Calculated properties

## InGaZnO<sub>4</sub> in the amorphous phase, O atom (bonded to 2 In and 2 Zn; 2.92 Å from the defect) at an O vacancy (charge +2; the missing O was bonded to 2 In, 1 Ga and 1 Zn; nearest metals In at 2.3 Å, Zn at 2.4 Å, In at 2.5 Å, Ga at 2.8 Å and Zn at 3.3 Å)
r2SCAN meta-GGA results
remark: not checked against measurements; a learned potential made the glass; without the cell's charged background, about 0.2 eV higher per unit of positive charge; with the core hole its sign may differ
initial-state O 1s binding-energy shift (relative to its element's mean in the defect-free film): 0.53 eV
initial-state O 1s binding-energy shift (relative to the same atom without the defect): 0.32 eV